Calculated properties

Q: What does r²SCAN give for Sc4N in C2/c, No. 15?
A: The modulus of elasticity in shear is 38 GPa and the Young's modulus is 98 GPa.